Computed values

crystal	symmetry	functional	remark	E$_{mix}$ (ref. MgCdTe$_2$ and MgCdSe$_2$, both I$\bar{4}$2d) [meV atom⁻¹]
Mg2Cd2Te3Se	C2	revTPSS	doubtful: it includes the strain energy of another functional's geometry	6.604